First-principles data

With r2SCAN+rVV10, we obtain for InGa3S6 (space group Pc) a volume of 22.7 Å³/atom.